DFT results

[PBEsol] Rh (Fm3̄m, #225), Sb randomly substituted for Rh, N_defects/N_sites = 12.0/100: shortest Sb–Sb distance = 2.85 Å, closest Sb···Rh contact = 2.55 Å, shortest Rh–Rh distance = 2.58 Å